CdB (cadmium boride) (#166) was studied in r²SCAN (remark: doubtful: two programs disagree under PBEsol), where its c lattice constant equals 18.95 Å. intermetallic MoTiAl<sub>2</sub> (#123) was studied in r²SCAN, where its E<sub>f</sub> equals -0.4 eV per atom.